Formula, Symmetry, Method, Remark, ΔE_f [eV/atom], measured
TaNbSi2, P-6m2, DFT (PBEsol), -, 0.20, -
titanium hydride, "P4_2/mnm, tetragonal", DFT (PBE), -, -0.27, TiH2 (phase not stated): formation enthalpy -144.35 kJ/mol (298 K)
AlMoTiW, "F-43m, cubic", PET-OMAD-S (machine-learned potential), -, -0.10, -
ZnSiN2, R-3m, PET-OMAD-S (machine-learned potential), -, -0.52, -
calcite-type magnesium carbonate, -, PBE+D3(BJ), doubtful: it includes the strain energy of another functional's geometry, -2.10, formation enthalpy -1112.9 kJ/mol (298 K)
TaRuGe, P4/nmm, DFT (r2SCAN), -, -0.32, -
AlRuTi2, "P4/mmm, tetragonal", MACE-MPA-0 (machine-learned potential), -, -0.52, -
B2 ruthenium aluminide, "Pm-3m, cubic", revPBE, -, -0.67, formation enthalpy -0.64 eV/atom
Y4PS3, Pm-3m, PET-OMAD-S (machine-learned potential), -, -2.08, -
lanthanum aluminum germanide, "P4/nmm, tetragonal", DFT (PBEsol), -, -0.54, -
HgSeTe2Zn2, "I-4m2, tetragonal", DFT (PBE), -, -0.36, -
Mg3ZnO4, Pm-3m, r2SCAN+rVV10, doubtful: it includes the strain energy of another functional's geometry, -2.72, -
CaMg2, "P6/mmm, hexagonal", DFT (PBE), -, -0.05, CaMg2 (P63/mmc): formation enthalpy -39.3 kJ/mol
CdBeSeTe, P3m1, DFT (PBEsol), -, -0.33, -
fluorite-type Ga2Pt, -, DFT (r2SCAN), -, -0.63, -
AlBaSi, "P-6m2, hexagonal", DFT (r2SCAN), -, -0.47, -